{"formula": "tetragonal RbKGa₃", "sg": "I4/mmm", "xc": "r2SCAN meta-GGA", "conduction-band effective mass [m0]": 0.30}
{"formula": "tetragonal Mg₂CdZnS₄", "sg": "I4̄2m", "xc": "r2SCAN meta-GGA", "conduction-band effective mass [m0]": 0.25}
{"formula": "monoclinic C₁₂H₂₀N₂O₂S", "sg": "P2₁", "xc": "r2SCAN+rVV10", "conduction-band effective mass [m0]": 3.70}
{"formula": "cubic Pd₂Cm₂O₇", "sg": "Fd3̄m", "xc": "r2SCAN meta-GGA", "conduction-band effective mass [m0]": 0.91}
{"formula": "monoclinic RbCrP₂SeS₆", "sg": "C2", "xc": "r2SCAN+rVV10", "conduction-band effective mass [m0]": 4.90}
{"formula": "monoclinic AcFeHfO₅", "sg": "C2/c", "xc": "r2SCAN+U", "conduction-band effective mass [m0]": 29.00}
{"formula": "UTa2O8", "sg": "C2/m", "xc": "r2SCAN meta-GGA", "conduction-band effective mass [m0]": 47.00}
{"formula": "monoclinic Tl₃Pb₂USe₆", "sg": "C2/m", "xc": "r2SCAN+rVV10", "conduction-band effective mass [m0]": 5.60}
{"formula": "monoclinic SnSi₂O₆", "sg": "C2/c", "xc": "r2SCAN meta-GGA", "conduction-band effective mass [m0]": 0.51}
{"formula": "trigonal CsMo₃O₈", "sg": "P3̄m1", "xc": "r2SCAN+U", "conduction-band effective mass [m0]": 2.60}
{"formula": "triclinic Ca₃Fe₄V₆O₂₄", "sg": "P1̄", "xc": "r2SCAN+U", "conduction-band effective mass [m0]": 18.00}
{"formula": "orthorhombic HoPS", "sg": "Pnma", "xc": "r2SCAN meta-GGA", "conduction-band effective mass [m0]": 0.29}
{"formula": "NaSbH2Cl8", "sg": "C2/m", "xc": "r2SCAN+rVV10", "conduction-band effective mass [m0]": 3.70}
{"formula": "K7US6", "sg": "R3", "xc": "r2SCAN+rVV10", "conduction-band effective mass [m0]": 8.00}
{"formula": "Ga(OH)3", "sg": "R-3", "xc": "r2SCAN meta-GGA", "conduction-band effective mass [m0]": 0.39}
{"formula": "KTlGeSe3", "sg": "C2/m", "xc": "r2SCAN+rVV10", "conduction-band effective mass [m0]": 1.00}
{"formula": "monoclinic Hg₂MnF₈", "sg": "C2/m", "xc": "r2SCAN+U", "conduction-band effective mass [m0]": 2.40}
{"formula": "orthorhombic Pd₂Se₃", "sg": "Pmmn", "xc": "r2SCAN+rVV10", "conduction-band effective mass [m0]": 0.75}
{"formula": "Rb2AgAlAs2", "sg": "Ibam", "xc": "r2SCAN+rVV10", "conduction-band effective mass [m0]": 0.16}
{"formula": "triclinic C₁₇H₁₂BrFN₂O₂", "sg": "P1̄", "xc": "r2SCAN+rVV10", "conduction-band effective mass [m0]": 4.10}
{"formula": "tetragonal KH₂PO₄", "xc": "r2SCAN meta-GGA", "conduction-band effective mass [m0]": 0.52}
{"formula": "rhombohedral KFe(SeO₄)₂", "sg": "R3̄", "xc": "r2SCAN+U", "conduction-band effective mass [m0]": 14.00}
{"formula": "tetragonal MgV₂O₄", "sg": "I4₁/a", "xc": "r2SCAN+U", "conduction-band effective mass [m0]": 12.00}
{"formula": "orthorhombic Cs₅Br₄Cl", "sg": "Immm", "xc": "r2SCAN+rVV10", "conduction-band effective mass [m0]": 0.39}
{"formula": "triclinic C₁₈H₃₀Cl₂O₂P₂PtS₂", "sg": "P1̄", "xc": "r2SCAN+rVV10", "conduction-band effective mass [m0]": 3.40}
{"formula": "monoclinic HgInVCl₆", "sg": "C2", "xc": "r2SCAN+U+rVV10", "conduction-band effective mass [m0]": 15.00}
{"formula": "monoclinic NaRhF₄", "sg": "P2₁/c", "xc": "r2SCAN meta-GGA", "conduction-band effective mass [m0]": 3.00}
{"formula": "monoclinic KHgBrF₂", "sg": "P2₁/m", "xc": "r2SCAN+rVV10", "conduction-band effective mass [m0]": 0.58}
{"formula": "cubic Cs₂NaCrCl₆", "sg": "Fm3̄m", "xc": "r2SCAN+U+rVV10", "conduction-band effective mass [m0]": 1.80}
{"formula": "triclinic C₁₉H₁₄N₂O₃", "sg": "P1̄", "xc": "r2SCAN+rVV10", "conduction-band effective mass [m0]": 12.00}
{"formula": "triclinic C₁₂H₁₂N₂O₅", "sg": "P1̄", "xc": "r2SCAN+rVV10", "conduction-band effective mass [m0]": 7.60}
{"formula": "rhombohedral KPd₂Se₃", "sg": "R3̄m", "xc": "r2SCAN+rVV10", "conduction-band effective mass [m0]": 0.32}